Computed values

amorphous SiO₂ at a coverage of 4.1 OH/nm² after conversion of one O-H* site to O-Mo(NMe₂)₃* by Mo(NMe₂)₄ with release of HNMe₂, reaction Mo(NMe2)3* + H2 → MoH(NMe2)2* + HNMe2, 1.45 nm² cell by optB88-vdW//r²SCAN+rVV10 (remark: not checked against measurements; a structure isn't fully relaxed; one patch of a glass that a learned potential made; the slab has a lower form) => transition-state energy (relative to the separated reactants) 0.99 eV, reaction energy (from the separated reactants to the separated products) 0.98 eV, desorption energy of the gaseous product 0.70 eV
clean Ru(0001) surface, reaction [C2H5O]* + RuCp2 → C5H5* + [C2H5O]Ru(C5H5) (RuCp2 = bis(cyclopentadienyl)ruthenium) at a full inhibitor layer of ethanol (bound by EtOH → C2H5O* + ½ H2; 5.7 per nm²), 1.57 nm² cell by r²SCAN+rVV10 (remark: not checked against measurements; a lower path may exist; from a constrained structure, not a true saddle) => transition-state energy (relative to the separated reactants) 3.01 eV